crystal & space group & method & result \\
\hline
Sr₂Eu₂SnF₁₀ & I4/mmm & HSE & computed band-gap energy 1.4 eV \\
thortveitite-type chromium(II) diphosphate & - & r²SCAN+U & me* 2.60 m0 \\
Ag₄Au₂In & C2/m & r²SCAN & interband contribution to ε2 at 3 eV 4.9; interband contribution to ε2 at 5 eV 3.7 \\
La₂Pd₂SiAs & P-6m2 & r²SCAN & interband contribution to ε2 at 3 eV 10; interband contribution to ε2 at 5 eV 7.9 \\
TiPt₂Al₂ & Pmmn & r²SCAN & ⟨V_Bader⟩(Ti) 9.8 Å^3; ⟨V_Bader⟩(Pt) 29.6 Å^3; ⟨V_Bader⟩(Al) 7.0 Å^3 \\
Ba7Ge6 & Pnma & r²SCAN & ⟨V_Bader⟩(Ba) 31.8 Å^3; ⟨V_Bader⟩(Ge) 39.2 Å^3 \\
Li8P2Se & Immm & r²SCAN & 3p-projected electron count per P site in the occupied bands 5.0; occupied P 3p band center relative to the valence band maximum -1.56 eV; 4p-projected electron count per Se site in the occupied bands 5.3; occupied Se 4p band center relative to the valence band maximum -3.23 eV \\
La₁₃Au₂ & P-1 & r²SCAN & plasma frequency ωp 1.58 eV; root mean square (RMS) electron velocity on the Fermi surface 1.65 ×10⁵ m/s; bulk resistivity × electron mean free path 35.4 ×10⁻¹⁶ Ω m²; minimum unscreened plasma frequency 1.42 eV; maximum plasma frequency 1.71 eV; product of resistivity and electron mean free path along the most favourable axis 31.3 ×10⁻¹⁶ Ω m² \\
Sc2ZrAg6 & C2/m & r²SCAN & ε′(633 nm) -0.89; imaginary dielectric function ε2(633 nm) 15 \\
CaSF & Cmce & r²SCAN & hole effective mass along b 0.42 m0; m*h,∥c 0.44 m0 \\
Ni₃CrS₄ & P-43m & r²SCAN & magnetic moment 0.2 μ_B/atom \\
PtN₂Se₂ & C2/m & r²SCAN+rVV10 shifted to the HSE06 gap & computed absorption onset energy minus bandgap 0.27 eV; direct absorption onset at α = 10 μm⁻¹ 2.28 eV; 589 nm absorption coefficient due to k-conserving transitions 0.00 per μm; theoretical maximum power conversion efficiency of a 0.5 μm thick solar cell from direct absorption 15.0 % \\
LiGaCr₄O₈ & F-43m & r²SCAN+U & me* 1.20 m0 \\
Sr2In2Ga & C2/m & r²SCAN & L* (CIELAB colour) 80; colour parameter a* -1; b* coordinate in CIELAB colour space 0.00; CIE 1976 a,b chroma 1 \\
PtAg₂Zn & P4/mmm & r²SCAN & distance between nearest silver atoms 2.75 angstrom; shortest Pt–Zn distance 2.75 angstrom \\
VPt2Ag & P4/mmm & r²SCAN & L* (CIELAB colour) 84; colour parameter a* -3; b* coordinate in CIELAB colour space 3; CIE 1976 a,b chroma 4 \\